Ta5VNi2 [P-4m2] was studied in PET-OMat-S (machine-learned potential), where its enthalpy of formation equals -0.07 eV/atom. Within PET-MAD-S 1.6 (machine-learned potential), MgHg2S3 [Cm] is found to have an enthalpy of formation of -0.70 eV/atom. FeCo5Ni12 [Cmmm] was studied in PET-OMat-S (machine-learned potential), where its enthalpy of formation equals -0.02 eV/atom. TiVNi2Ge4 [I4/mmm] was studied in N12 (remark: doubtful: it includes the strain energy of another functional's geometry), where its enthalpy of formation equals -0.41 eV/atom. Within HSE06 hybrid DFT, Fe3Pt6Mn2Ni [C2/m] (remark: not the ground state; doubtful: the cell isn't fully relaxed) is found to have an enthalpy of formation of -0.59 eV/atom. La3Pd2Au3 [Cmcm] was studied in r2SCAN-L (remark: doubtful: it includes the strain energy of another functional's geometry), where its enthalpy of formation equals -0.86 eV/atom. Within r2SCAN meta-GGA, ordered CuInSe1.5S0.5 [C2] is found to have an enthalpy of formation of -0.58 eV/atom. Within DFT-LDA, Mg3Ga [Cmcm] (remark: doubtful: it includes the strain energy of another functional's geometry) is found to have an enthalpy of formation of -0.11 eV/atom.